Calculated properties

Crystal & Case & Functional & Remark & Total energy relative to the ferroelectric orthorhombic (Pca2_1) film [meV per formula unit] \\
\hline
tetragonal (P42/nmc) Hf0.5Zr0.5O2 with N on 3.12% of the anion sites and compensating vacancies on 1.56% of the O sites & clamped to the polar phase's (111) plane at -2% biaxial strain, in its own lowest orientation, one quasi-random Hf16Zr16O61N2 cell & LDA & the same calculation in r2SCAN+rVV10 missed its lab check & -5.3 \\
Sr-doped tetragonal (P42/nmc) Hf0.5Zr0.5O2 with Sr on 3.12% of cation sites and compensating vacancies on 1.56% of O sites & clamped to the polar phase's (001) plane at 0% biaxial strain, in its own lowest orientation, one quasi-random Zr16Hf15SrO63 cell & r2SCAN & the same calculation in r2SCAN+rVV10 missed its lab check; the tetragonal cell is distorted, and is tetragonal only on average & 39.5 \\
monoclinic (P21/c) ZrO2 & clamped to the polar phase's (101) plane at -1% biaxial strain, in its own lowest orientation & r²SCAN+rVV10 & not checked against measurements; the monoclinic phase is strongly distorted & 56.7 \\
antipolar o-HfO2 (Pbca) with 6.25% Sr cation substitution compensated by 3.12% vacancies on the O sublattice & clamped to the polar phase's (111) plane at 0% biaxial strain, in its own lowest orientation, one quasi-random Hf30Sr2O62 cell & LDA & not checked against measurements & -24.6 \\
monoclinic (P21/c) ZrO2 with Ce on 12.5% of the cation sites & clamped to the polar phase's (001) plane at 0% biaxial strain, in its own lowest orientation, one quasi-random Zr28Ce4O64 cell & HSE06 on r²SCAN+rVV10 geometries & not checked against measurements & -28.2 \\
Hf0.5Zr0.5O2 with the monoclinic P21/c structure, Ba acceptors on 3.12% of the cation sublattice, O-site vacancies (1.56%) providing charge compensation & clamped to the polar phase's (001) plane at -1% biaxial strain, in its own lowest orientation, one quasi-random Zr16Hf15BaO63 cell & r2SCAN & not checked against measurements & -30.3 \\
Y-doped tetragonal (P42/nmc) Hf0.5Zr0.5O2 with Y on 12.5% of cation sites and compensating vacancies on 3.12% of O sites & clamped to the polar phase's (001) plane at 0% biaxial strain, in its own lowest orientation, one quasi-random Hf14Zr14Y4O62 cell & r2SCAN & the same calculation in r2SCAN+rVV10 missed its lab check; the tetragonal cell is distorted, and is tetragonal only on average & 10.6 \\
antipolar o-ZrO2 (Pbca) with 12.5% Al cation substitution compensated by 3.12% vacancies on the O sublattice & clamped to the polar phase's (111) plane at +2% biaxial strain, in its own lowest orientation, one quasi-random Zr28Al4O62 cell & LDA & not checked against measurements; the polar phase is strongly distorted; the antipolar phase is strongly distorted & 26.2 \\